## ordered W<sub>2.5</sub>Mo<sub>0.5</sub>Al in P-4m2, tetragonal
PET-OMat-S (machine-learned potential) results
energy of formation: -0.04 eV per atom